## HfZrO4 (space group Pc), Ta substitutional on Hf, μ_tot(q = -2) = 1 μB, μ_tot(q = -3) = 0 μB
HSE06 results
remark: one charge is never the lowest (negative U); the carrier changes its orbital on the way; from an extrapolated curve; such barriers missed their lab check, and real ones can be far lower
classical thermal barrier for electron capture from the 1D configuration-coordinate model, starting charge state -2: 0.17 eV